Within rigid-ion Morse (force field), ordered Sn0.5Si0.5O2 [Pmmm] (at a pressure of 20 GPa) is found to have a cell volume per atom of 9.5 Å^3/atom.